compound & symmetry & method & reflectivity for light of wavelength 450 nm [%] & reflectivity for light of wavelength 550 nm [%] & reflectivity for light of wavelength 633 nm [%] & reflectivity for light of wavelength 650 nm [%] \\
\hline
hexagonal Ir2PtSn3Y3 & P-62m, no. 189 & r²SCAN & 47 & 45 & 49 & 49 \\